With HSE06, we obtain for an N vacancy with 2 H atoms added near the interface between Al2O3 and GaN(0001) (0.9 Å into the GaN from interface 2, the N face, (000-1), of GaN against Al2O3) (remark: one site in one model; one charge is only metastable; this method missed its lab check) an E(+1/0) − E_V, with E_V of GaN of 3.52 eV and an E(+1/-1) − E_V, with E_V of GaN of 3.29 eV.
With HSE06, we obtain for oxygen vacancy (V_O) in the vicinity of the HfO2/GaN(0001) interface (0.8 Å into the amorphous HfO2 from interface 1, the Ga face, (0001), of GaN against HfO2, at a site bonded to 1 Ga + 2 Hf) (remark: one site in one model; a metastable level; includes a wider rearrangement of the stack; not converged with the cell's size; this method missed its lab check) an E(+1/0) − E_V, with E_V of GaN of 2.01 eV, a thermodynamic transition level (+1/0), energy below the conduction band edge of GaN of 1.20 eV, an E_t − E_v (+1/0), a-HfO2 of 3.02 eV and an E_CBM(a-HfO2) − ε(+1/0) of 2.53 eV.
With TASK, we obtain for an N vacancy with added H near the interface of Al2SiO5 on GaN(0001) (0.8 Å into the GaN from interface 2, the N face, (000-1), of GaN against Al2SiO5) (remark: one site in one model; the glass itself may hold the carrier; the passivant doesn't stay bonded at the defect; includes a wider rearrangement of the stack; its depth differs with its charge; the same calculation in HSE06 missed its lab check) an E(+4/+2) − E_V, with E_V of GaN of 0.15 eV.
With HSE06, we obtain for a Ga dangling bond with three N back-bonds and added OH near the SiO2 interface on the polar faces of GaN (0.7 Å into the GaN from interface 1, the Ga face, (0001), of GaN against SiO2) (remark: one site in one model; one charge is only metastable; a lower structure may be missing; the passivant also bonds to other atoms; its depth differs with its charge; this method missed its lab check) an E(+1/0) − E_V, with E_V of GaN of -0.54 eV.
Calculations on the C_Ga substitutional defect near the Si3N4/GaN interface, polar-face model (0.5 Å into the GaN from interface 1, the Ga face, (0001), of GaN against Si3N4) with TASK (remark: one site in one model; one charge is only metastable; includes a wider rearrangement of the stack; the same calculation in HSE06 missed its lab check) yield an E(-1/-2) − E_V, with E_V of GaN of 3.45 eV, an E(-1/-3) − E_V, with E_V of GaN of 3.57 eV and an E(-2/-3) − E_V, with E_V of GaN of 3.69 eV.
With r²SCAN, we obtain for Ga vacancy point defect near the junction of GaN(0001) and Al0.25Ga0.75N lattice-coherent with it in the plane (3.6 Å into the GaN from interface 1, the Ga face, (0001), of GaN against Al0.25Ga0.75N, at a site bonded to 4 N) (remark: one site in one model; the defect moves or rebonds away from this site; the same calculation in HSE06 missed its lab check) an E(+3/0) − E_V, with E_V of GaN of 0.13 eV.